Calculated properties

the first transition state in the aqueous cleavage of the Si-P bond of SiH2(OH)-PH2 (a cluster model of phosphorus-doped silicon) by F⁻, 3 further explicit waters, etchant at 1 mol/L, associative path; at this point: Si-F forms by ωB97M-V/SMD//B3LYP-D4 → Wiberg bond index of the Si–P bond to the leaving group 0.93, intrinsic atomic orbital (IAO) charge on the Si center 1.03 e, leaving P atom charge (IAO) -0.20 e, Wiberg bond order (WBO) of the forming silicon–fluorine bond 0.18